formula  case  theory  remark  E(0/-1) − EV, with EV of amorphous ZrO2 [eV]
V_O defect in the interface region of a-ZrO2 on a-SiO2  d = 4.0 Å from interface 2 into a-ZrO2, local coordination 3 × Zr  TASK  one site in one model; the glass itself may hold the carrier; the same calculation in HSE06 missed its lab check  4.32